Ag3O4(010) surface [P21/c, no. 14], 13.9 Å thick layer by DFT (PBE) -> average nearest-neighbor distance 2.042 Å, z_max − z_min of the slab's atomic positions 12.60 Å, separation of the closest pair of atoms 1.995 Å
Sb4Se3Te3 [Cm, no. 8], ultrathin sheet, 2L by DFT-LDA -> cleavage energy Ecl 0.27 J/m^2
Ge3Si [R-3m], As substituting for Ge (site 2 of 3), under +1% of biaxial strain in the (0001) plane ({111} on the underlying cubic axes), 1 in 24 by DFT (PBE) -> unit-cell edge length a 4.057 Å, length of lattice vector c 39.27 Å, average distance from the impurity site to the 4 nearest atoms 2.542 Å, relative change in volume per atom 0.357 %
In2AlSbAs2 [P3m1, no. 156], point defect Sb_Al^0, 24-atom cell, chemical potentials of the pure elements by DFT (PBEsol) (remark: doubtful) -> ΔEf 1.56 eV
NbNiSi(110) surface [F-43m, no. 216], 3.9 Å thick layer by DFT (PBE) -> mean density of states in a window of roughly ±0.2 eV centred on EF 1.219 states/eV per atom
Fe(001) surface [Fm-3m, no. 225], 15.4 Å thick layer by DFT (PBEsol) (remark: doubtful) -> mean density of states in a window of roughly ±0.2 eV centred on EF 1.904 states/eV per atom
CsO2 [I4/mmm, no. 139], point defect V_Cs^0, -2% biaxial strain in the (001) plane, 24-atom supercell by DFT (PBEsol) -> mean density of states in a window of roughly ±0.4 eV centred on EF 1.523 states/eV per atom
Sb2O2BrI [P4mm] by DFT-LDA -> effective mass of electrons 0.33 m0